DFT results

compound; space group; system; functional; result
Mg4Co; No. 87; -; BEEF-vdW; average volume per atom 19 Å³ per atom
CaCdOS; No. 186; constrained to the CaCdOSe lattice; r2SCAN+D4; "lowest q = 0 optical phonon frequency ν_opt (minus sign if imaginary) 48.26 cm-1; average high-frequency dielectric constant 4.545; n∞ (orientational average) 2.132; double refraction (ne − no) -0.058"
MoCo; No. 51; -; HSE; average volume per atom 12 Å³ per atom
MoW3N8; No. 187; -; r²SCAN; "average high-frequency dielectric constant 13.60; n∞ (orientational average) 3.688"